Computed values

r2SCAN+rVV10 predicts that the band of the bend of OH bonded to Si (one mode per cell) at the reacting site after the step La-O-H* + Hf(NMe2)4 → La-O-Hf(NMe2)3* + HNMe2 (earlier: LaCp3 binds at O-H and loses Cp as CpH, then H2O replaces the grafted group's Cp with OH, releasing CpH (twice)) on hydroxylated (101) face of α-cristobalite SiO2 with 4.9 OH nm⁻² present as single silanols (1.6 nm² cell) (remark: other bonds also changed, which the equation doesn't show; the product may have lower forms) has a share of the named motion in the band of 67 %.